compound & space group & case & functional & remark & barrier to migration parallel to the (001) plane [eV] & upper bound on the migration barrier for three-dimensional diffusion [eV] & peak energy of the highest impurity–vacancy exchange step, measured from the most strongly bound impurity–vacancy pair [eV] \\
\hline
TiTaN2 & I41/amd & Si migration by the vacancy mechanism, an ordered alloy, on N's site, paired with a vacancy of N & RPBE on r2SCAN geometries & not checked against measurements; activation energies built on it missed their lab check & 2.45 & 2.50 & 2.45 \\